Calculated properties

In₄S₄TeSe (#1) by GGA-PBE → enthalpy of formation -0.44 eV atom⁻¹
Bi₂Sb₄Se₆Te₃ (#12), nanosheet, 1L by r²SCAN (remark: doubtful: it includes the strain energy of another functional's geometry) → enthalpy of formation -0.23 eV atom⁻¹
cubic magnesium silicide by r²SCAN (remark: doubtful: it includes the strain energy of another functional's geometry) → enthalpy of formation -0.20 eV atom⁻¹ [measured: formation enthalpy = -63.59 kJ/mol (cubic)]
zinc-blende mercuric selenide (#216) by PET-OMAD-S+D3(BJ) (machine-learned potential) → enthalpy of formation -0.13 eV atom⁻¹ [measured: formation enthalpy = -59.413 kJ/mol (sphalerite, 298 K)]
L21 LuCu₂In by GGA-PBE → enthalpy of formation -0.32 eV atom⁻¹
ordered Ge₀.₅Si₀.₅O₂ (#65) by MS2 (remark: doubtful: it includes the strain energy of another functional's geometry) → enthalpy of formation -2.32 eV atom⁻¹
Co4Pt3Cu5 (Pmm2) by r²SCAN (remark: doubtful: it includes the strain energy of another functional's geometry) → enthalpy of formation 0.03 eV atom⁻¹
TiGeO₄ (#65) by GGA-PBE → enthalpy of formation -2.32 eV atom⁻¹